Calculated properties

crystal	symmetry	case	functional	remark	surface energy [J/m2]
Ag3BiSe4	C2/m	(11-1) surface	DFT (r2SCAN)	perhaps lowered by a distortion	0.35
(1 0 0) BiGa26N27 surface	Fm-3m	-	DFT (r2SCAN)	-	0.45
(2 0 1) Sr2Pd2Sb surface	C2/c	-	DFT (r2SCAN)	-	0.75
(1 0 1) MgSnAsP surface	I2_12_12_1	-	DFT (r2SCAN)	-	0.79
L10 CuAu	P4/mmm	(100) surface	r2SCAN+rVV10	-	1.62
HgWO4	C2/c	(110) surface	DFT (r2SCAN)	-	0.45
YNiZn	Pnma	(210) surface, no spin	DFT (r2SCAN)	-	1.24
(11-21) MoAlGe surface	P3_212	-	DFT (r2SCAN)	-	1.89
(0001) NiGeTeO6 surface	P-31c	-	r2SCAN+U	-	0.82
(11-23) MnFe3Si4 surface	R3	-	DFT (r2SCAN)	-	1.97
(1 0 -2) cryolite-type Na3CuF6 surface	-	-	r2SCAN+U+rVV10	-	0.65
(0 0 1) Ca3Pd6Bi5 surface	Immm	-	DFT (r2SCAN)	-	0.65